First-principles data

Crystal, Case, Functional, Remark, Result
β-Si₃N₄(0001) surface with 6.0 NH₂ groups and 6.0 NH groups per nm², "etch step (*N)2(*NH)Si(CH3) + HF(g) + H2O(g) → (*N)2SiF(CH3)···*NH2 + H2O(g) (HF adding across the Si-N back bond (to *NH), with H2O as the proton's relay), cell area 1.50 nm²", RPBE//r2SCAN+rVV10, r2SCAN+rVV10 missed its lab check on barriers; a proton is already shared or passed in the adsorbed state, activation barrier (from the adsorbed state) 1.64 eV
a-SiO₂ at a surface coverage of 4.1 OH/nm², "reaction O-H* + O-BH2* → (O)2BH* + H2 (later ligand exchange; following O-H* + BH3 → O-BH2* + H2; the grafted B is bonded to one O and one OH of the surface), cell area 1.45 nm²", rev-vdW-DF2//r2SCAN+rVV10, r2SCAN+rVV10 missed its lab check on barriers; one patch of a glass that a learned potential made, activation barrier 0.97 eV; reverse barrier (from the adsorbed products) 1.98 eV
otherwise H-passivated Si(001)-(2 × 1) surface, "reaction F* + H* → HF(g) (recombinative desorption) at facing atoms of two dimer rows (Si-F and Ge-H), cell area 2.36 nm²", HSE06-D3(BJ)//r2SCAN+rVV10, "r2SCAN+rVV10 missed its lab check on barriers; a state with two lone dangling bonds may have a lower, spin-polarized form", "activation barrier 2.98 eV; reverse barrier (from the adsorbed products) 0.18 eV; overall barrier (largest rise from any state to a later one, desorption included) 2.98 eV"
H-covered (0001̄) surface of InN, "reaction GaCH3(g) + H* → GaH(CH3)* (insertion in a surface bond) at a surface N atom, H-covered to 0.75 monolayer, 1.30 nm² periodic surface cell", HSE06-D3(BJ)//r2SCAN+rVV10, not checked against measurements, activation barrier (from the adsorbed state) 1.35 eV; transition-state energy (relative to the separated reactants) -0.28 eV; reverse barrier 1.10 eV
TiO₂ (amorphous), "reaction Ti-O + H2S → Ti-SH + H-O of one molecule with one Ti-O bond, at one 2.08 Å bond selected for low transition-state and product energies, attacked Ti coordinated by 5 O, leaving O by 2 Ti, Ti–O–Ti angle 143°", PBE0-D3(BJ) on r2SCAN+rVV10 geometries, "barely checked against measurements; a learned potential made the glass; other bonds change too; probably about 0.2 eV too low, to judge by coupled cluster on molecules; the search is unsure in glasses with a metal; includes the molecule's move from another atom, where it may react more easily; the attacked bond doesn't fully break", activation barrier (from the molecule's lowest state beside the bond) 0.43 eV
"Si(100)-(2×1), with one Br on each dimer atom", "etch step (*Si)2SiBr2 + H2O(g) → (*Si)SiBr2(OH) + *SiH (H2O breaking the Si-Si back bond; once the site has reacted with 1 Br2), 1.18 nm² cell", RPBE//r2SCAN+rVV10, r2SCAN+rVV10 missed its lab check on barriers; includes the strain of a crowded layer; one ligand starts as a bridge to another atom; other bonds change too, activation barrier (from the adsorbed state) 0.90 eV; transition-state energy (relative to the separated reactants) 0.97 eV; reverse barrier 1.66 eV; overall barrier (largest rise from any state to a later one) 0.97 eV
bare β-Mo2N(001), "etch step *NH + HBr(g) → Br (on 3 Mo) + *NH-H (HBr splitting its H-Br bond; once the site has reacted with 1 HBr), 1.44 nm² cell", RPBE//r2SCAN+rVV10, "not checked against measurements; a barrierless path may exist; a higher saddle may lie on the way; a lower path may exist; its electronic state is in doubt; r2SCAN+rVV10's magnetism here may be an artefact; the saddle covers only a later part of the step; the surface is metastable, as it has a lower form", activation barrier (from the start of the path) 1.41 eV; transition-state energy (relative to the separated reactants) -0.58 eV
Ge(111) with a monolayer of H (one on each outermost Ge atom), "etch step (*Ge)SiF3 → *GeF + SiF2(g) (SiF2 leaving), cell area 1.25 nm²", HSE06-D3(BJ)//r2SCAN+rVV10, r2SCAN+rVV10 missed its lab check on barriers; the saddle may be that of another motion, "activation barrier 2.83 eV; reverse barrier (from the adsorbed products) 0.13 eV; overall barrier (largest rise from any state to a later one, desorption included) 3.11 eV"
clean AlN(000-1)-2×2 with Al adatoms, "reaction B(C2H5)3(g) → B(C2H5)2* + C2H5* (dissociative adsorption; B(C2H5)2 goes to the N rest atom and C2H5 to the Al adatom) at an adatom and the nearest rest atom (bare Al and bare N), 1.00 nm² cell", RPBE//r2SCAN+rVV10, r2SCAN+rVV10 missed its lab check on barriers, activation barrier (from the adsorbed state) 0.40 eV; transition-state energy (relative to the separated reactants) 0.67 eV; reverse barrier 2.17 eV; overall barrier (largest rise from any state to a later one) 0.67 eV
"(010) surface of fluorinated β-Ga₂O₃, 11.6 F atoms/nm²", "ligand transfer F* + CH3OH → OCH3* + HF, which hands OCH3 to a top Ga atom (originally bonded to 3 F and 2 O), 1.37 nm² supercell", HSE06-D3(BJ)//r2SCAN+rVV10, "r2SCAN+rVV10 missed its lab check on barriers; the surface is metastable, as it has a lower form", "activation barrier (from the adsorbed state) 1.18 eV; transition-state energy (relative to the separated reactants) -0.52 eV; reverse barrier (from the adsorbed products) 0.79 eV; overall barrier (largest rise from any state to a later one, desorption included) 1.48 eV"